Calculated properties

[PBEsol] MoB3 (molybdenum triboride) in R-3m, #166: lowest optical phonon at the zone centre (negative if imaginary) = 255.9 cm⁻¹
[PET-OMat-S (machine-learned potential)] In4AlN5 in R3m, #160, uniaxial strain ∥ [1-100]: -3%: lowest optical phonon at the zone centre (negative if imaginary) = 52.80 cm⁻¹
[r2SCAN] CaCu2Zn2 in I4/mmm, #139: lowest optical phonon at the zone centre (negative if imaginary) = 97.06 cm⁻¹
[r2SCAN] GaAl5P6 in P-4m2, #115, at a pressure of 3 GPa (remark: doubtful: the differences between the cells may be largely numerical noise or rounding): lowest optical phonon at the zone centre (negative if imaginary) = 81.23 cm⁻¹
[PBEsol] Ti3ZnC in P63/mmc, #194: lowest optical phonon at the zone centre (negative if imaginary) = 123.0 cm⁻¹, resistivity from phonons at 300 K (in the basal plane) = 100.6 μΩ cm, resistivity from phonons at 300 K (along c) = 38.66 μΩ cm, electron-phonon coupling constant λ = 0.387, electrons' mean free path at 300 K = 3.369 nm
[PBEsol] MgPd2Cu in Fm-3m: lowest optical phonon at the zone centre (negative if imaginary) = 146.1 cm⁻¹, electron-phonon coupling constant λ = 0.096, electrons' mean free path at 300 K = 46.24 nm
[PBEsol] InGaS3 in P63/mmc, #194: lowest optical phonon at the zone centre (negative if imaginary) = -128.6 cm⁻¹
[PBEsol] BaPbO3 (barium lead oxide) in R-3, #148: lowest optical phonon at the zone centre (negative if imaginary) = 91.31 cm⁻¹, mean electronic relative permittivity = 4.957, long-wavelength refractive index (mean over directions) = 2.226, birefringence (extraordinary less ordinary index) = -0.185
[HSE06] CdHgZn2Se4 in P-42m, #111, +1.5% shear deformation between [110] and [001]: lowest optical phonon at the zone centre (negative if imaginary) = 35.22 cm⁻¹
[HSE06] IrAg2CuAl4 in P3m1: lowest optical phonon at the zone centre (negative if imaginary) = 38.93 cm⁻¹
[PBEsol] β-stannous telluride, uniaxial strain ∥ [001]: -0.75% (remark: doubtful): lowest optical phonon at the zone centre (negative if imaginary) = 27.23 cm⁻¹
[WC] Ni2AuCu in Cmmm, #65: lowest optical phonon at the zone centre (negative if imaginary) = 75.08 cm⁻¹
[PBEsol] Al5C3N in P63mc, #186, +1.5% (10-10) biaxial strain: lowest optical phonon at the zone centre (negative if imaginary) = 79.21 cm⁻¹, mean electronic relative permittivity = 7.356, long-wavelength refractive index (mean over directions) = 2.712
[PBEsol] MgGa2GeN4 in Pmm2, #25: lowest optical phonon at the zone centre (negative if imaginary) = 137.9 cm⁻¹
[PBEsol] Zr2WN in P63/mmc, #194: lowest optical phonon at the zone centre (negative if imaginary) = -41.79 cm⁻¹
[r2SCAN] Ga3AlN4 in P-43m, #215, +0.8% (001) biaxial strain: lowest optical phonon at the zone centre (negative if imaginary) = 181.8 cm⁻¹, mean lattice thermal conductivity at 300 K = 123.8 W/(m K), lattice thermal conductivity across the c axis at 300 K = 124.8 W/(m K), lattice thermal conductivity along the c axis at 300 K = 121.7 W/(m K), mean lattice thermal conductivity at 300 K with a single isotope of each element = 136.7 W/(m K)
[PET-OMat-S (machine-learned potential)] delta-AuSn in P63/mmc, +1% uniaxial strain along [11-20]: lowest optical phonon at the zone centre (negative if imaginary) = 42.47 cm⁻¹
[r2SCAN+D3(BJ)] PdNb2S4Se2 in C2/m, #12, uniaxial strain ∥ [010]: +1%: lowest optical phonon at the zone centre (negative if imaginary) = 78.33 cm⁻¹
[r2SCAN+D3(BJ)] SnBr2I2 in C2/c, #15, at a pressure of 1.5 GPa: lowest optical phonon at the zone centre (negative if imaginary) = 25.38 cm⁻¹
[PBEsol] VIrCo in P63/mmc, -1.5% biaxial strain in the (0001) plane: lowest optical phonon at the zone centre (negative if imaginary) = 132.4 cm⁻¹
[HSE06] Ag2CuAl in P2/m: lowest optical phonon at the zone centre (negative if imaginary) = 43.51 cm⁻¹
[r2SCAN] Pb3SnSeTe3 in P4/mmm, #123, +2% (001) biaxial strain: lowest optical phonon at the zone centre (negative if imaginary) = -65.98 cm⁻¹
[HSEsol] HgTlAlSeTe3 in P1, #1: lowest optical phonon at the zone centre (negative if imaginary) = 38.20 cm⁻¹
[PET-OMat-S (machine-learned potential)] AlInGa2N2As2 in Pm, #6, +4.5% (001) biaxial strain: lowest optical phonon at the zone centre (negative if imaginary) = 77.31 cm⁻¹